DFT results

compound  symmetry  case  theory  remark  result
layer of adsorbed COD on the Ir(111) slab  -  1.03 nm² cell, cod: 1,5-cyclooctadiene  optB88-vdW//rev-vdW-DF2  not checked against measurements; at best metastable in rev-vdW-DF2; a forced packing, past saturation  average E_ads at 4.8 adsorbates/nm², negative for exothermic adsorption 0.72 eV
polar orthorhombic (Pca21) Hf0.5Zr0.5O2 with Si on 6.25% of the cation sites  -  (001) film at -3% biaxial strain, one quasi-random Hf15Zr15Si2O64 cell, uniform polarization reversal through the tetragonal structure  r²SCAN+rVV10  not checked against measurements  transition-state energy for polarization switching, relative to the initial polar state 87.2 meV per formula unit; total energy change on polarization reversal with the dopant configuration frozen 20.2 meV per formula unit; half of the polarisation reversal 2P_s along the c-axis 57.2 μC/cm2
diamond cubic Si  Fd-3m  tellurium–vacancy pair (Te_Si–V_Si), charge +1, spin 1/2, about Cs symmetry, nucleus: Si with 4 Si at 2.35 to 2.36 Å, 3.83 Å from the atom with the most spin, mean of 2 alike  r²SCAN on HSE06 geometries  -  net unpaired spin inside the atomic Voronoi polyhedron 0.038 electrons
perovskite (BaTiO3)_8 containing 1 substitutional Hf at Ti positions  -  R3m, stress-free, axes apc ≤ bpc ≤ cpc  LDA  not checked against measurements; includes local shifts around the defects  mean Ti polar displacement along the a axis 0.085 angstrom; mean polar off-centring of titanium along the b axis 0.085 angstrom; average Ti polar off-centering along c 0.085 angstrom